Simulation summary

Within r2SCAN+rVV10, Ca4SbAs2 (I-42d) is found to have a principal EFG component V$_{zz}$ at the Ca site of -1.01 ×10²¹ V/m², an EFG asymmetry parameter η at the Ca site of 0.82, a Ca NQCC (absolute value) of 0.996 MHz, a highest NQR transition frequency for Ca of 0.198 MHz, a principal EFG component V$_{zz}$ at the Sb site of 6.37 ×10²¹ V/m² and an EFG asymmetry parameter η at the Sb site of 0.00.